DFT results

formula; space group; case; method; remark; surface energy [J/m2]
Pd₄InSb₃(0 1 0); #44; thickness t = 5.6 Å; MS-B86bl; doubtful: it includes the strain energy of another functional's geometry; 1.10